DFT results

Q: What does rVV10 give for In replacing Sn (In_Sn) (site 2 of 2) in trigonal TiSn4S10 (space group P-3m1, trigonal) (1 in 16) (remark: doubtful)?
A: The total spin magnetic moment of the cell is 0.953 μB.

Task: estimate the HSE06 hybrid DFT result for a tetragonal Hf5Zn(110) slab (space group P4/mmm, tetragonal) (6.7 Å film).
Answer: work function Φ 4.15 eV

Task: estimate the r2SCAN+rVV10 result for Be replacing O (Be_O) in 2H-barium nickelate (1 in 18).
Answer: calculated largest gap near E_F 0.428 eV and calculated electronic gap between occupied and empty levels 0.181 eV

Task: estimate the PET-OMat-S (machine-learned potential) result for Cd replacing Ga (Cd_Ga) in monoclinic AgZn2GaSe4 (space group Pm, monoclinic) (1 in 4).
Answer: substitutional energy 0.09 eV

Q: What does HSE06+D3 give for a 2D sheet of monoclinic CuTeSeCl (space group P2_1/c, monoclinic) (1 layer)?
A: The mean NN distance is 2.395 Å, the vertical height h between the lowest and highest atoms is 2.909 Å, the a is 4.981 Å and the b-axis length is 7.827 Å.

Q: What does rVV10 give for P replacing S (P_S) (site 4 of 4) in hexagonal TaWV2S8 (space group P-6m2, hexagonal) (1 in 24)?
A: The electronic density of states near the Fermi level (within about 0.4 eV) is 0.478 states/eV per atom, the spin polarization near the Fermi level is -20.61 %, the total spin magnetic moment of the cell is 5.656 μB and the largest atomic spin magnetic moment is 0.855 μB.

Q: What does DFT (PBEsol) give for orthorhombic SrCa2Ir (space group Cmcm, orthorhombic)?
A: The electronic density of states near the Fermi level (within about 0.2 eV) is 0.549 states/eV per atom, the polycrystalline shear modulus in the Voigt-Reuss-Hill approximation is 16.58 GPa, the isotropic Young's modulus in the Voigt–Reuss–Hill (VRH) scheme is 41.84 GPa, the Poisson's ratio (Voigt–Reuss–Hill average) is 0.262, the longitudinal acoustic velocity (polycrystalline average) is 3.197 km s⁻¹ and the polycrystalline transverse sound velocity is 1.816 km s⁻¹.

Task: estimate the optB86b-vdW result for a neutral Zn monovacancy (V_Zn) (next to 8 Ni and 4 Zn) in monoclinic Ni6AuZn5 (space group P2/m, monoclinic) (24-atom cell, from the pure elements) (remark: doubtful: it includes the strain energy of another functional's geometry).
Answer: defect formation energy 2.09 eV

Task: estimate the r2SCAN meta-GGA result for Mn replacing Rh (Mn_Rh) in cubic CaAgRhH6 (space group F-43m, cubic) (1 in 4).
Answer: a 6.995 Å, mean distance between the dopant and its 6 nearest neighbours 1.629 Å and relative change in volume per atom -0.696 %

Q: What does optB88-vdW give for Au substituting for Pt in MgLaPt (space group P4/nmm) (1 in 8)?
A: The electronic density of states near the Fermi level (within about 0.4 eV) is 0.731 states/eV per atom.

Task: estimate the HSE06 hybrid DFT result for monoclinic Mg2Ge2PAs3 (space group C2, monoclinic).
Answer: calculated bandgap energy 1.86 eV

Task: estimate the DFT (PBEsol) result for Fe substituting for Ga (next to 1 In, 1 S and 2 Se) in a sheet of InGa3Se3S (1 in 12).
Answer: electron affinity χ 4.85 eV

Task: estimate the DFT (PBEsol) result for monoclinic Mg2Au4Sn (space group C2/m, monoclinic).
Answer: a 8.478 Å, b-axis length 4.473 Å and lattice parameter c 14.00 Å

Q: What does DFT (PBEsol) give for a neutral Sb monovacancy (V_Sb) (5-fold site) in tetragonal hafnium diantimonide (space group P4/nmm, tetragonal) (24-atom cell)?
A: The electronic density of states near the Fermi level (within about 0.4 eV) is 0.418 states/eV per atom.

Task: estimate the optB88-vdW result for Ru replacing Li (Ru_Li) in ferroelectric lithium tantalate (1 in 8) (remark: doubtful: it includes the strain energy of another functional's geometry).
Answer: substitutional energy 5.68 eV

Q: What does r2SCAN meta-GGA give for Br replacing Te (Br_Te) in tetragonal PbTe2 (space group I4/mcm, tetragonal) (1 in 16)?
A: The a is 7.074 Å, the lattice parameter c is 8.162 Å, the average nearest-neighbor distance at the doped site is 3.276 Å and the relative change in volume per atom is 0.629 %.

Task: estimate the DD-r2SCANH result for Pb replacing Sc (Pb_Sc) in monoclinic YScIn2N4 (space group P2/m, monoclinic) (1 in 4) (remark: doubtful: a missing or small moment may come from starting with too little spin, or none).
Answer: calculated largest gap near E_F 1.452 eV, calculated electronic gap between occupied and empty levels 0.000 eV, total spin magnetic moment of the cell 0.000 μB and largest atomic spin magnetic moment 0.000 μB

Q: What does r2SCAN meta-GGA give for orthorhombic Ca4MgTeS4 (space group Immm, orthorhombic)?
A: The bulk modulus is 57 GPa.

Task: estimate the AM05 result for a monoclinic CsMgInAs2(010) slab (space group C2/m, monoclinic) (8.8 Å film).
Answer: surface energy 0.45 J/m2

Q: What does HSE06 hybrid DFT give for a neutral B monovacancy (V_B) in orthorhombic Fe2CoPtB2 (space group Fmm2, orthorhombic) (36-atom cell)?
A: The electronic density of states near the Fermi level (within about 0.4 eV) is 0.265 states/eV per atom, the spin polarization near the Fermi level is -34.63 %, the total spin magnetic moment of the cell is 43.76 μB and the largest atomic spin magnetic moment is 3.068 μB.

Task: estimate the DFT (PBEsol) result for a rhombohedral FeCu2Al4(0001) slab (space group R-3m, rhombohedral) (19.7 Å film).
Answer: electronic density of states near the Fermi level (within about 0.2 eV) 0.440 states/eV per atom, spin polarization near the Fermi level 18.27 % and largest atomic spin magnetic moment 0.588 μB

Task: estimate the HSE06 hybrid DFT result for tetragonal ZrHf2Ta2Co (space group I-4m2, tetragonal).
Answer: electronic density of states near the Fermi level (within about 0.4 eV) 0.780 states/eV per atom and spin polarization near the Fermi level 5.68 %

Q: What does HSEsol give for the (010) surface of cobaltite (cobalt sulfarsenide) (16.5 Å film)?
A: The ionization potential (IP) is 5.59 eV.

Task: estimate the r2SCAN meta-GGA result for Co replacing Si (Co_Si) (next to 4 Si) in tetragonal SiSn (space group I-4, tetragonal) (1 in 15).
Answer: a 9.440 Å, lattice parameter c 5.963 Å, mean distance between the dopant and its 4 nearest neighbours 2.235 Å and relative change in volume per atom -1.116 %

Task: estimate the r2SCAN meta-GGA result for a rhombohedral SrIn2P2(11-20) slab (space group R-3m, rhombohedral) (8.2 Å film).
Answer: ionization potential (IP) 3.66 eV

Q: What does PBEsol+D3(BJ) give for the (110) surface of KAg3Te2 (space group C2/m) (13.0 Å film)?
A: The ionization potential (IP) is 4.13 eV.

Task: estimate the DFT (PBEsol) result for monoclinic Ba2CaPt7Al2 (space group C2/m, monoclinic).
Answer: electronic density of states near the Fermi level (within about 0.4 eV) 0.390 states/eV per atom

Q: What does HSE06 hybrid DFT give for a trigonal VMo2CrN4(11-20) slab (space group P3m1, trigonal) (6.9 Å film)?
A: The electronic density of states near the Fermi level (within about 0.2 eV) is 0.368 states/eV per atom.

Task: estimate the PET-MAD-S 1.6 (machine-learned potential) result for trigonal RaCd2As2 (space group P-3m1, trigonal).
Answer: softest optical mode frequency at q = 0 (negative if unstable) 38.28 1/cm

Task: estimate the HSE12s+SOC result for an orthorhombic TaWO4(100) slab (space group Pmn2_1, orthorhombic) (8.3 Å film).
Answer: calculated bandgap energy 0.00 eV

Q: What does N12 give for ScSiTe3 (space group P-31m) (remark: doubtful: it includes the strain energy of another functional's geometry)?
A: The ΔH_f is -0.61 eV atom⁻¹.

Q: What does DFT (PBEsol) give for tetragonal ZrAgSi2 (space group P4/nmm, tetragonal)?
A: The average volume per atom is 16.5 Å^3/atom.